Simulation summary

YAl2O3N [Cmcm] / HSE06 hybrid DFT / calculated direct gap Eg^dir: 4.02 eV
hexagonal Zr9C [#194] / r2SCAN meta-GGA / volume per atom: 21.7 Å³ per atom
cubic Fe3WO6 [#206] / r2SCAN+U / largest atom-resolved magnetic moment: 3.92 μ_B / magnetisation μ0M: 0.00 T
tetragonal ScNi4S2 [#136], (201) surface, non-spin-polarized / r2SCAN meta-GGA / E_surf: 1.18 J m⁻²